Simulation summary

Crystal & System & Functional & Calculated band gap (at the transition state) [eV] \\
\hline
Zn and Ti co-doped wurtzite AlN (16.7% and 16.7% of cation sites, respectively) & (0001) film at 0% biaxial strain, one quasi-random Al32Zn8Ti8N48 cell, uniform polarization reversal through the layered hexagonal structure & HSE06 on r2SCAN+rVV10 geometries & 1.49 \\